| crystal | symmetry | functional | mean atomic volume [Å^3/atom] |
|---|---|---|---|
| Hf2GeS4Se2 | No. 8 | HSE06+D3(BJ) | 22.0 |
| MgCu2SiSe3Te | No. 8 | rVV10 | 24.4 |